Computed values

According to HSE06 hybrid DFT, GeSn (space group Cmcm, orthorhombic) (fixed AlGe cell) has a density of states within about 0.2 eV of the Fermi energy of 0.367 states/eV per atom and a Fermi velocity averaged over the Fermi surface of 12.63 10⁵ m/s.
At the r2SCAN meta-GGA level, Pb₅S₅SeSn (space group P3m1, trigonal) (biaxially strained by +3.6% in the (0001) plane, cell otherwise fixed) shows a lowest zone-centre optic mode frequency (negative when imaginary) of -58.60 cm⁻¹.